Simulation summary

HfO2 (Pca21), C on O's site next to interstitial H, charge +1, at a 3-fold site of O, C1 symmetry, atom: the defect's C, with 1 H, 1 O and 2 Hf as neighbours; r2SCAN meta-GGA; largest wavenumber from the one-atom partial Hessian (rest of the lattice frozen) 956 cm^-1; Einstein-oscillator wavenumber ν̃_E for one atom vibrating along its second-stiffest axis in an otherwise rigid lattice 787 cm^-1; ν̃_E (softest axis, all other atoms fixed) 546 cm^-1
HfN (Fm-3m), substitutional Rh impurity at the Hf site (Rh_Hf); PBEsol on r²SCAN geometries (remark: not checked against measurements); solution energy of Rh relative to bulk Rh and bulk Hf 4.18 eV
bixbyite In2O3 (Ia-3), N-Al pair (N_O–Al_In), charge 0, C1 symmetry, local vibrational mode: the 2nd highest of 3, in a phonon gap; HSE06 at r²SCAN's lattice (remark: its lab check passed, but had no case like this); harmonic frequency ω 274 cm^-1
gas-phase ligand exchange PtH(CH3)2Cp + BH3 → PtH2(CH3)Cp + BH2CH3; PBE0-D3(BJ)//ωB97X-D3(BJ) (remark: not checked against measurements; a lower saddle may exist); enthalpy of the singlet transition state relative to the separated reactants at 298 K 49.2 kJ/mol
lone Ta atom adsorbed on Ru(0001) with both in-plane lattice constants expanded by 3%; r²SCAN+rVV10; nearest-neighbor Ru distance at the saddle point of the minimum-barrier hop 2.31 Å; vertical distance above the clean surface's outermost atom at the saddle of the minimum-barrier hop 1.68 Å; q_Bader(TS), lowest-barrier hop 0.84 e; magnitude of the adatom's Hirshfeld spin moment at the transition state of the lowest-barrier hop 0.00 Bohr magnetons
TiC (Fm-3m), substitutional Ca impurity at the Ti site (Ca_Ti), Δμi ≤ 0 and vacancy E_f ≥ 0 as the only bounds on the rich limits, no limits from other compounds; r2SCAN meta-GGA (remark: not checked against measurements); heat of solution of bulk calcium at the Ti-rich limit 4.40 eV; heat of solution of bulk calcium at the C-rich limit 3.60 eV
amorphous Ga-Zn oxide (Ga:Zn = 1:2), H atom (neighbours Zn at 1.61 Å (which has 3 O), Zn at 1.62 Å (3 O); nearest O at 2.69 and 2.83 Å) at interstitial H (charge -1; as H on metal; nearest metals Zn at 1.6 Å, Zn at 1.6 Å, Ga at 3.0 Å, Zn at 3.5 Å and Zn at 3.6 Å); LAK on r²SCAN geometries (remark: such values missed their lab check, which had only other elements; a learned potential made the glass; usually not the lowest form at this charge; includes a lasting rearrangement of the glass); NQCC C_Q for ²H 0.085 MHz; EFG asymmetry parameter η 0.33
wet-etch step in which aqueous OH⁻ breaks the Ge-Si bond of the SiGe cluster model GeH2F-SiH3, 1 M etchant, 3 more waters treated explicitly, associative channel; PBE0-D3(BJ)/SMD//B3LYP-D4 (remark: this method missed its lab check; ωB97M-V's barriers for Ge and SiGe are far above those from measured etch rates); activation free energy at 25 °C (largest rise from the reactants or any earlier minimum) 89.6 kJ/mol; log10(k_Eyring/s⁻¹) per bond at 25 °C with 1 mol/L etchant -2.9